According to r²SCAN, AgBiPtS<sub>3</sub> (space group P2<sub>1</sub>2<sub>1</sub>2<sub>1</sub>) has a formation energy per atom of -0.38 eV per atom.